Computed values

formula	space group	functional	result
Hf₂Pt₂GaSb	#122	r²SCAN+SOC	valence-band spin-splitting energy 25 meV; CB spin splitting 8 meV; conduction band spin splitting parameter α_c 0.20 eV Å
KPtPaSe3	Cmcm	r²SCAN+SOC	valence-band spin-splitting energy 0.00 meV; spin-splitting parameter α of the valence band 0.00 eV Å; CB spin splitting 0.00 meV; conduction band spin splitting parameter α_c 0.00 eV Å
C10H6N2S2	C2/c	r²SCAN+SOC	valence-band spin-splitting energy 0.00 meV; spin-splitting parameter α of the valence band 0.00 eV Å; CB spin splitting 0.00 meV; conduction band spin splitting parameter α_c 0.00 eV Å
RbNaZn₂Sb₂	#164	r²SCAN+SOC	valence-band spin-splitting energy 0.00 meV; spin-splitting parameter α of the valence band 0.00 eV Å; CB spin splitting 0.00 meV; conduction band spin splitting parameter α_c 0.00 eV Å
LuInF₆	#225	r²SCAN+SOC	valence-band spin-splitting energy 0.00 meV; spin-splitting parameter α of the valence band 0.00 eV Å; CB spin splitting 0.00 meV; conduction band spin splitting parameter α_c 0.00 eV Å
CdZrWO₆	#102	r²SCAN+SOC	valence-band spin-splitting energy 0.00 meV; CB spin splitting 3 meV
K₃NaO(NO₂)₂	#71	r²SCAN+SOC	valence-band spin-splitting energy 0.00 meV; spin-splitting parameter α of the valence band 0.00 eV Å; CB spin splitting 0.00 meV; conduction band spin splitting parameter α_c 0.00 eV Å
Ag₈Sb₅As₃S₁₆	#1	r²SCAN+SOC	valence-band spin-splitting energy 0.00 meV; CB spin splitting 8 meV
La2PtO4	Cmce	r²SCAN+SOC	valence-band spin-splitting energy 0.00 meV; spin-splitting parameter α of the valence band 0.00 eV Å; CB spin splitting 0.00 meV; conduction band spin splitting parameter α_c 0.00 eV Å
CaTi2O5	C2	r²SCAN+SOC	valence-band spin-splitting energy 0.00 meV; CB spin splitting 0.00 meV
Ac2H4Se	R-3m	r²SCAN+SOC	valence-band spin-splitting energy 0.00 meV; spin-splitting parameter α of the valence band 0.00 eV Å; CB spin splitting 0.00 meV; conduction band spin splitting parameter α_c 0.00 eV Å
Sr₃SiO₅	#130	r²SCAN+SOC	valence-band spin-splitting energy 0.00 meV; spin-splitting parameter α of the valence band 0.00 eV Å; CB spin splitting 0.00 meV; conduction band spin splitting parameter α_c 0.00 eV Å
NaBrF₂	#194	r²SCAN+SOC	valence-band spin-splitting energy 0.00 meV; spin-splitting parameter α of the valence band 0.00 eV Å; CB spin splitting 0.00 meV; conduction band spin splitting parameter α_c 0.00 eV Å
C₁₅H₁₉AgBrN₃O	#2	r²SCAN+SOC	valence-band spin-splitting energy 0.00 meV; spin-splitting parameter α of the valence band 0.00 eV Å; CB spin splitting 0.00 meV; conduction band spin splitting parameter α_c 0.00 eV Å
C₄H₆NO₅Rh	#14	r²SCAN+SOC	valence-band spin-splitting energy 0.00 meV; spin-splitting parameter α of the valence band 0.00 eV Å; CB spin splitting 0.00 meV; conduction band spin splitting parameter α_c 0.00 eV Å
KCdPS₄	#11	r²SCAN+SOC	valence-band spin-splitting energy 0.00 meV; spin-splitting parameter α of the valence band 0.00 eV Å; CB spin splitting 0.00 meV; conduction band spin splitting parameter α_c 0.00 eV Å